DFT results

Within vdW-DF-C09, InPd₇ (Fm-3m, cubic) is found to have a V/N of 15.2 Å^3/atom.
HgBi2 (P-3m1) was studied in HSEsol, where its V/N equals 30.9 Å^3/atom.
Within r2SCAN, NiCu₂Ir₂ (R-3m, rhombohedral) (keeping the Ir₂Cu₂Pd lattice) is found to have a lowest Γ-point phonon frequency excluding acoustic modes (imaginary reported as negative) of 60.58 cm⁻¹.
Within HSE06+D3(BJ), 1T-NbS₂ is found to have a computed bandgap of 0.00 eV. Experimentally, NbS2 (2H, P63/mmc) has a band gap of 0 eV (a metal, no gap).
ZnCd₃STe₃ (R3m, rhombohedral) ((11-20) biaxial strain, ε = -3%) was studied in HSE06, where its relative change in the (11-20) interplanar spacing equals 2.774 %.
Within TPSSh, Ag2Zn2TeO6 (C2/m) (at 8 GPa) is found to have a computed bandgap of 1.39 eV.
CuAu₂PSe₄ (I-4, tetragonal) was studied in MS-PBEl, where its ΔHf equals 0.08 eV/atom.
InSbSeTe₂ (C2/m, monoclinic) was studied in HSE12s, where its computed smallest direct gap equals 0.287 eV.
Within r2SCAN, Ti₄PAsBiSb (P2/m, monoclinic) ((001) biaxial strain, ε = -1.5%) is found to have a lowest Γ-point phonon frequency excluding acoustic modes (imaginary reported as negative) of 70.36 cm⁻¹.
AgFe2IO6 (R3) was studied in r2SCAN, where its V/N equals 12.3 Å^3/atom.
Within M06-SX, Pb₂STe (R-3m, rhombohedral) is found to have a computed bandgap of 0.93 eV.
Zr3TiP2Te4 (Pm) (on the lattice of Zr3TiP2Se4) was studied in r2SCAN+D3(BJ), where its ⟨dNN⟩ equals 2.627 Å and its average nearest-neighbor distance at the 3-coordinate Te site equals 2.816 Å.
Within OFR2, AlHf₅C₂ (P-6m2, hexagonal) is found to have a density of states N(E) averaged over approximately EF ± 0.2 eV of 0.380 states/eV per atom.
PdPbF6 (R-3) (-1% biaxial strain in the (0001) plane) was studied in HSE06 (remark: doubtful: it relaxed to a cell whose proportions differ from the given one's by over 8%), where its V/N equals 18.0 Å^3/atom.
CoAgCuBr₄ (I-4, tetragonal) (ε_[110] = +1.5%, uniaxial) was studied in CHGNet 0.3.0 (machine-learned potential) (remark: without LO-TO splitting), where its highest phonon wavenumber at q = 0 (without LO–TO splitting) equals 172 cm⁻¹.
L12 Pt3Ag (Pm-3m) was studied in HSE06, where its Fermi velocity averaged over the Fermi surface equals 5.518 10⁵ m/s.